First-principles data

| Crystal | Method | Remark | Segregation energy, E_seg, with respect to the most stable bulk site in Mo (negative for attraction) [eV] |
|---|---|---|---|
| N diffusion along the Σ5 (001) twist grain boundary in bcc Mo | GGA-PBEsol | the same calculation in r2SCAN missed its lab check | -2.60 |